Calculated properties

revTPSS run on rhombohedral SrBaF4 in R-3m, (11-20) surface, 4.3 Å film finished: calculated band gap Eg = 6.02 eV
RPBE+D3 run on rhombohedral BiSbSe3 in R3m, 2D form, 1 layer finished: calculated smallest valence-to-conduction band gap at the same k-point = 1.145 eV